Crystal	Space group	Theory	Fermi-level DOS including spin-orbit effects [per eV per atom]
Rb3Cu2HgF9	P-3m1	r2SCAN meta-GGA	0.13